Simulation summary

PBEsol ΔSCF on r²SCAN+rVV10 geometries predicts that a surface Zr atom (bonded to 6 O, and to N of the adsorbate; 1.5 Å below the adsorbate-free surface's top heavy atom; one of 2 alike) beside the adsorbed product of the step O-Zr(C5H5)(NMe2)2* + O3 → O-Zr(NMe2)2(C5H5O3)* (earlier: ZrCp(NMe2)3 binds at O-H and loses NMe2 as HNMe2) on hydroxylated monoclinic ZrO2(-111), with 4.5 bridging OH per nm² (coverage 0.75 per nm²) (remark: its lab check passed, but had no case like this; the product may have lower forms; less sure for a transition metal in a compound) has a XPS chemical shift of Zr 3d5/2 from the substrate component of -0.10 eV.